Crystal; Functional; Remark; Hopping diffusion barrier E_hop along the lowest-barrier direction [eV]
lone Mo adatom on Co(0001) with Mo substituting for one in four surface-layer atoms; RPBE; "not checked against measurements; the added element's arrangement is assumed"; 0.468